gas-phase reaction [InCl2(OH)]2 → 2 InCl2(OH); a collision-limit estimate on ωB97M-V//PBE0-D3(BJ) (remark: not checked against measurements); upper bound on log10(k∞/s⁻¹) at 200 °C: -4.4; upper bound on log10(k∞/s⁻¹) at 300 °C: -0.1; upper bound on log10(k∞/s⁻¹) at 400 °C: 3.0
the reaction CH3CH2CH2CH3* → CH3CH2CH2CH2* + H* on Al/Ni-terminated NiAl(110); rev-vdW-DF2; C-H bond length in the transition state (breaking bond): 1.68 Å; ν‡ (magnitude of the imaginary frequency, fixed slab): 947 cm⁻¹; net adsorbate charge at the transition state from Bader analysis: -0.27 e; zero-point vibrational energy correction to the forward reaction barrier: -0.17 eV
tricarbonyl(2,3-dimethylbutadiene)ruthenium adsorbed on β-Si3N4(0001) with 6.0 F and 6.0 NH per nm², coverage 0.67 per nm², intact; r2SCAN+rVV10 (remark: not checked against measurements); adsorption energy E_ads (negative = exothermic): -0.64 eV
polar Pca2₁ phase of ZrO2 with 18.8 cat.% Ti, stress-free, one quasi-random Zr26Ti6O64 cell; r2SCAN+rVV10; Q_Bader(Ti), mean: 2.35 e; Q_Bader(Zr), mean: 2.69 e; Q_Bader(O), mean: -1.31 e
a-HfF4, reaction Hf* + 4 F* + Hhfac(g) → Hf vacancy + HfF3(hfac)(g) + HF(g) at a top Hf atom (originally bonded to 6 F), 1.39 nm² cell; HSE06-D3(BJ)//r2SCAN+rVV10 (remark: r2SCAN+rVV10 missed its lab check on which materials etch; one site of one small amorphous model); overall ΔE per removed atom: 2.61 eV
low-density a-InGaZnO4 (ρ = 4.75 g/cm³), Zn atom (bonded to 4 O and 1 H; to 5 O without the defect; 1.68 Å from the defect) at an O vacancy holding one H (charge +1; as H on metal; the missing O was bonded to 1 In, 1 Ga and 2 Zn; nearest metals Zn at 1.7 Å, Zn at 1.9 Å, Ga at 2.2 Å, In at 2.5 Å and Zn at 3.1 Å); LAK on r2SCAN geometries (remark: such values missed their lab check; a learned potential made the glass); ⁶⁷Zn quadrupole coupling constant (C_Q): 17.6 MHz
gas-phase dissociation GaMe(NH2)2⁺ → Ga(NH2)2 + CH3⁺; ωB97M-V//ωB97X-D3(BJ) (remark: not checked against measurements); E_diss at 0 K: 4.46 eV
the reaction Mo(NH3)Cl3* → Mo(NH3)Cl2* + Cl* on Mo/N-terminated β-Mo2N(001); harmonic transition-state theory on RPBE//rev-vdW-DF2; log10(k1/s⁻¹), forward step, T = 200 °C: 12.6; log10(k1/s⁻¹), forward step, T = 300 °C: 12.6; log10(k1/s⁻¹), forward step, T = 400 °C: 12.6; log10 kb (s⁻¹ per site, unit coverages) at 300 °C: 10.2
alpha-quartz SiO2 (space group P3_221), substitutional aluminum impurity at the silicon site, in its lowest form at each charge; r2SCAN (remark: not checked against measurements); relaxation volume ΔV_rel of the +1 charge state, Fermi energy at the valence band edge: 9.2 Å^3; defect relaxation volume in charge state +1 at EF = E_CBM: 24.1 Å^3
clean Y2O3(111) (bixbyite, space group Ia-3), surface Y atom (bonded to 5 O; 0.8 Å below the surface's top heavy atom; one of 12 alike); r2SCAN on r2SCAN+rVV10 geometries; Bader charge on Y in the ground state: 2.18 e; q_Bader(Y) with the core hole (hole charge included): 2.48 e; full span of initial-state Y 3d5/2 XPS shifts within the set of like atoms (highest − lowest): 0.38 eV
gas-phase dissociative electron attachment e⁻ + NHtBu → tBu⁻ + NH, parent molecule: tert-butylaminyl radical; r2SCAN-D4//ωB97X-D3(BJ) (remark: not checked against measurements); 0 K thermochemical threshold energy: 3.34 eV
diamond (C), bismuth at a substitutional site, charge +1, no free-carrier scattering; r2SCAN + T-matrix and Boltzmann transport (remark: this method missed its lab check on dopants that give free carriers); defect density threshold for 10% suppression of κph at T = 300 K: 1e+18 per cm³; defect density threshold for 50% suppression of κph at T = 300 K: 1.5e+19 per cm³